Calculations on the Hf_Y–O_i complex in bixbyite yttrium(III) oxide (charge 0, spin 1/2, on the Y site with 6 O at a mean 2.28 Å, about C1 symmetry, nucleus: O with 1 Hf at 2.14 Å and 3 Y at 2.22 to 2.34 Å, 2.51 Å from the atom with the most spin) with DFT-HSE06 (remark: this charge is never the stable one) yield a p-projected spin magnetization within the atom's PAW sphere of 0.015 electrons. With DFT-HSE06, we obtain for F on O's site next to Ga on Al's site in alpha-Al2O3 (R-3c) (charge 0, spin 1/2, about C1 symmetry, nucleus: O with 3 Al at 1.82 to 1.92 Å and 1 Ga at 1.94 Å, 1.94 Å from the atom with the most spin) (remark: this charge is never the stable one) a p-projected spin magnetization within the atom's PAW sphere of 0.067 electrons. With DFT-HSE06, we obtain for the N_P–V_P complex in indium(III) phosphide (charge 0, spin 1/2, about C1 symmetry, nucleus: N with 4 In at 2.22 to 2.25 Å, part of the defect, 2.25 Å from the atom with the most spin) (remark: this charge is never the stable one) a p-projected spin magnetization within the atom's PAW sphere of 0.052 electrons. Calculations on the F_O–H_i complex in polar orthorhombic hafnium dioxide (No. 29) (charge -1, spin 1/2, on the O site with 3 Hf at a mean 2.10 Å, about C1 symmetry, nucleus: O with 4 Hf at 2.10 to 2.24 Å, 3.93 Å from the atom with the most spin) with DFT-HSE06 (remark: this charge is never the stable one; the electron may be partly the host's own) yield a p-projected spin magnetization within the atom's PAW sphere of 0.012 electrons. With DFT-HSE06, we obtain for the Ge_Si–Li_i complex in alpha-quartz silicon dioxide (charge 0, spin 1/2, about C1 symmetry, nucleus: O with 2 Si at 1.61 Å, 3.35 Å from the atom with the most spin) (remark: this charge is never the stable one) a p-projected spin magnetization within the atom's PAW sphere of 0.007 electrons. Calculations on a Hf_Mg center in magnesia (charge 0, spin 1, about C2h symmetry, nucleus: O with 5 Mg at 2.03 to 2.18 Å and 1 Hf at 2.21 Å, 2.21 Å from the atom with the most spin, mean of 2 alike) with DFT-HSE06 yield a p-projected spin magnetization within the atom's PAW sphere of 0.023 electrons. With DFT-HSE06, we obtain for the F_N–Fe_Ga complex in gallium(III) nitride (charge +2, spin 5/2, about Cs symmetry, nucleus: N with 1 Fe at 1.92 Å and 3 Ga at 1.95 to 1.97 Å, 1.92 Å from the atom with the most spin) a p-projected spin magnetization within the atom's PAW sphere of 0.119 electrons. With DFT-HSE06, we obtain for a Re_Ga center in monoclinic gallia (charge +2, spin 1, on the Ga site with 6 O at a mean 2.00 Å, about C1 symmetry, nucleus: O with 2 Ga at 1.87 to 2.01 Å and 1 Re at 1.98 Å, 1.98 Å from the atom with the most spin) a p-projected spin magnetization within the atom's PAW sphere of 0.077 electrons. With DFT-HSE06, we obtain for the V_O–V_O complex in indium gallium zinc oxide (No. 10) (Ga and Zn ordered in rows, charge +1, spin 1/2, on the O site with 3 In and 1 Zn at a mean 2.12 Å and the O site with 3 In and 1 Zn at a mean 2.12 Å, about C2h symmetry, nucleus: O with 2 Ga at 1.90 to 1.91 Å and 1 Zn at 1.95 Å, 3.21 Å from the atom with the most spin, mean of 2 alike) (remark: this charge is never the stable one) a p-projected spin magnetization within the atom's PAW sphere of 0.014 electrons. With DFT-HSE06, we obtain for Al on Zr's site next to Al on Zr's site in HfZrO4 (Pc) (polar orthorhombic phase, Hf and Zr in alternate (001) planes, charge -1, spin 1/2, about C1 symmetry, nucleus: O with 1 Al at 1.86 Å, 1 Hf at 2.14 Å and 1 Zr at 2.29 Å, 2.85 Å from the atom with the most spin) (remark: this charge is never the stable one) a p-projected spin magnetization within the atom's PAW sphere of 0.028 electrons. Calculations on a P_O center in bixbyite indium sesquioxide (charge +2, spin 1/2, about C1 symmetry, nucleus: O with 4 In at 2.13 to 2.24 Å, 3.55 Å from the atom with the most spin) with DFT-HSE06 (remark: this charge is never the stable one) yield a p-projected spin magnetization within the atom's PAW sphere of 0.026 electrons. Calculations on the La_Zr–H_i complex in zircon (ZrSiO4) (charge +2, spin 1, about C1 symmetry, nucleus: O with 1 Si at 1.64 Å and 2 Zr at 2.15 to 2.79 Å, with the most spin) with DFT-HSE06 (remark: the defect's images may have set the spin's place) yield a p-projected spin magnetization within the atom's PAW sphere of 0.543 electrons. Calculations on the F_O–Si_Hf complex in zircon-type hafnium orthosilicate (charge 0, spin 1/2, about C1 symmetry, nucleus: O with 1 Si at 1.60 Å and 1 Hf at 2.15 Å, 2.45 Å from the atom with the most spin) with DFT-HSE06 yield a p-projected spin magnetization within the atom's PAW sphere of 0.039 electrons.